Computed values

clean (0001) facet of Ru, reaction [C2H3O2]* + Ru(acac)3 → acac* + [C2H3O2]Ru(acac)2* (Ru(acac)3 = tris(acetylacetonato)ruthenium) at a full inhibitor layer of acetic acid (bound by AcOH → C2H3O2* + ½ H2; 7.6 per nm²), supercell area 1.57 nm², p_gas = 10 Pa by transition-state theory on r2SCAN+rVV10 (remark: not checked against measurements; a structure isn't fully relaxed; a surface atom is drawn up, over an unknown barrier; from a constrained structure, not a true saddle; with estimated vibrations) -> log10 of the pre-exponential factor for the reaction from the adsorbed state in s⁻¹ at 250 °C 8.6, log10 of the rate constant from the adsorbed state in s⁻¹ at 250 °C -47.1
bare Cu(111), reaction [C4H9S]* + Ru(C6H6)(chd) → [C4H9S]Ru(C6H6)* + chd (Ru(C6H6)(chd) = (benzene)(1,3-cyclohexadiene)ruthenium) at a full inhibitor layer of butanethiol (bound by BuSH → C4H9S* + ½ H2; 6.1 per nm²), 1.48 nm² cell, gas at 10 Pa by transition-state theory on r2SCAN+rVV10 (remark: not checked against measurements; from a constrained structure, not a true saddle; with estimated vibrations) -> log10 of the pre-exponential factor for the reaction from the adsorbed state in s⁻¹ at 250 °C 13.5, log10 of the rate constant from the adsorbed state in s⁻¹ at 250 °C -62.3
amorphous HfO2 with 6.7 OH per nm², reaction O-[C3H7Cl2Si]* + HfCl4 → O-HfCl3* + [C3H7Cl2Si]Cl* at a full inhibitor layer of trichloro(propyl)silane (bound by Si(nPr)Cl3 + H* → SiC3H7Cl2* + HCl; 2.5 per nm²), less one molecule per cell,, 1.19 nm² cell, gas at 10 Pa by transition-state theory on r2SCAN+rVV10 (remark: not checked against measurements; an unconfirmed saddle; one patch of a glass that a learned potential made; with estimated vibrations) -> log10 of the pre-exponential factor for the reaction from the adsorbed state in s⁻¹ at 250 °C 13.1, log10 of the rate constant from the adsorbed state in s⁻¹ at 250 °C -1.2
disordered RuO₂ on Ru(0001) with an OH density of 3.8 nm⁻² (ruthenium native-oxide model), reaction Mo(NtBu)2(NMe2)2 → Mo(NtBu)2(NMe2)* + NMe2* (Mo(NtBu)2(NMe2)2 = bis(tert-butylimido)bis(dimethylamido)molybdenum), supercell area 1.57 nm², p_gas = 10 Pa by transition-state theory on r2SCAN+rVV10 (remark: this method missed its lab check on sticking probabilities; includes a change of the surface's moments; one patch of a glass that a learned potential made; with estimated vibrations) -> log10 of the pre-exponential factor for the reaction from the adsorbed state in s⁻¹ at 250 °C 12.8, log10 of the rate constant from the adsorbed state in s⁻¹ at 250 °C -4.5
amorphous WO₃ with 4.1 OH/nm² (model of the native oxide on W), reaction Mo(PhEt)2 → C16H19Mo* + H* (by C-H scission; Mo(PhEt)2 = bis(ethylbenzene)molybdenum), supercell area 1.46 nm², p_gas = 10 Pa by transition-state theory on r2SCAN+rVV10 (remark: this method missed its lab check on sticking probabilities; a lower path may exist; an electron probably moves on adsorption; an upper limit; one patch of a glass that a learned potential made; the adsorbed molecule is an ion; with estimated vibrations) -> log10 of the pre-exponential factor for the reaction from the adsorbed state in s⁻¹ at 250 °C 11.1, log10 of the rate constant from the adsorbed state in s⁻¹ at 250 °C -24.8
OH-terminated amorphous SiO₂ (4.1 OH nm⁻²), reaction O-[C3H9Si]* + AlH3(NMe3) → O-AlH2(NMe3)* + [C3H9Si]H (AlH3(NMe3) = trihydrido(trimethylamine)aluminium) at a full inhibitor layer of (dimethylamino)trimethylsilane (bound by SiMe3(NMe2) + H* → SiC3H9* + C2H7N; 2.8 per nm²), less one molecule per cell,, supercell area 1.45 nm², p_gas = 10 Pa by transition-state theory on r2SCAN+rVV10 (remark: not checked against measurements; from a constrained structure, not a true saddle; one patch of a glass that a learned potential made; the slab has a lower form; with estimated vibrations) -> log10 of the pre-exponential factor for the reaction from the adsorbed state in s⁻¹ at 250 °C 11.3, log10 of the rate constant from the adsorbed state in s⁻¹ at 250 °C 2.2
clean NiAl(110) surface, reaction MoO2Cl2 → MoOCl2* + O* at a full inhibitor layer of butanethiol (bound by BuSH → C4H9S* + ½ H2; 6.5 per nm²), less one molecule per cell,, supercell area 0.92 nm², p_gas = 10 Pa by transition-state theory on r2SCAN+rVV10 (remark: not checked against measurements; from a constrained structure, not a true saddle; the adsorbed precursor is ionized, so this holds only at about one per cell; the inhibitors move aside, over an unknown barrier; the rate leaves out the wait in a deeper state, so may be far too fast; the reference layer relaxed to a lower form; the top may be a constrained point on the way into the layer; with estimated vibrations) -> log10 of the pre-exponential factor for the reaction from the adsorbed state in s⁻¹ at 400 °C 12.2, log10 of the rate constant from the adsorbed state in s⁻¹ at 400 °C 5.6
clean TiN(100) surface, reaction [C5H7O2]* + RuCpEt(CO)2 → Et* + [C5H7O2]Ru(C5H5)(CO)2* (RuCpEt(CO)2 = dicarbonyl(cyclopentadienyl)(ethyl)ruthenium) at a full inhibitor layer of acetylacetone (enol) (bound by Hacac → C5H7O2* + ½ H2; 3.4 per nm²), supercell area 1.78 nm², p_gas = 10 Pa by transition-state theory on r2SCAN+rVV10 (remark: not checked against measurements; from a constrained structure, not a true saddle; its electronic state is in doubt; with estimated vibrations) -> log10 of the pre-exponential factor for the reaction from the adsorbed state in s⁻¹ at 250 °C 12.0, log10 of the rate constant from the adsorbed state in s⁻¹ at 250 °C -32.4
a-Si₃N₄ with 4.3 NH₂/nm² and 4.3 NH/nm², reaction N-H* + HfCl4 → N-HfCl3* + HCl at a full inhibitor layer of octylphosphonic acid (bound by OctPO3H2 + NH2* → PC8H18O3* + NH3; 4.3 per nm²), less one molecule per cell,, supercell area 1.16 nm², p_gas = 10 Pa by transition-state theory on r2SCAN+rVV10 (remark: not checked against measurements; its edge-sharing tetrahedra may be unusually reactive; one patch of a glass that a learned potential made; the reference layer relaxed to a lower form; the slab has a lower form; with estimated vibrations) -> log10 of the pre-exponential factor for the reaction from the adsorbed state in s⁻¹ at 250 °C 10.8, log10 of the rate constant from the adsorbed state in s⁻¹ at 250 °C -1.4
amorphous MoO₃ slab with a surface OH density of 4.1 per nm², modeling the native oxide on molybdenum, reaction Ru(PhEt)(Et-chd) → C16H21Ru* + H* (by C-H scission; Ru(PhEt)(Et-chd) = (1-ethyl-1,4-cyclohexadiene)(ethylbenzene)ruthenium), supercell area 1.46 nm², p_gas = 10 Pa by transition-state theory on r2SCAN+rVV10 (remark: this method missed its lab check on sticking probabilities; a lower path may exist; an upper limit; from a constrained structure, not a true saddle; its electronic state is in doubt; one patch of a glass that a learned potential made; with estimated vibrations) -> log10 of the pre-exponential factor for the reaction from the adsorbed state in s⁻¹ at 250 °C 13.1, log10 of the rate constant from the adsorbed state in s⁻¹ at 250 °C -2.9
clean (110) facet of Mo, reaction Mo(cht)(CO)3 → Mo(cht)(CO)2* + CO* (Mo(cht)(CO)3 = tricarbonyl(cycloheptatriene)molybdenum) at a full inhibitor layer of pyridine (bound by pyridine → C5H4N* + ½ H2; 4.6 per nm²), less one molecule per cell,, supercell area 1.54 nm², p_gas = 10 Pa by transition-state theory on r2SCAN+rVV10 (remark: not checked against measurements; from a constrained structure, not a true saddle; the inhibitors move aside, over an unknown barrier; the top may be a constrained point on the way into the layer; with estimated vibrations) -> log10 of the pre-exponential factor for the reaction from the adsorbed state in s⁻¹ at 250 °C 10.1
clean (110) facet of W, reaction Hf(NMe2)4 → Hf(NMe2)3* + NMe2* (Hf(NMe2)4 = tetrakis(dimethylamido)hafnium) at a full inhibitor layer of butanethiol (bound by BuSH → C4H9S* + ½ H2; 6.1 per nm²), supercell area 1.48 nm², p_gas = 10 Pa by transition-state theory on r2SCAN+rVV10 (remark: not checked against measurements; from a constrained structure, not a true saddle; with estimated vibrations) -> log10 of the pre-exponential factor for the reaction from the adsorbed state in s⁻¹ at 250 °C 8.2, log10 of the rate constant from the adsorbed state in s⁻¹ at 250 °C -76.0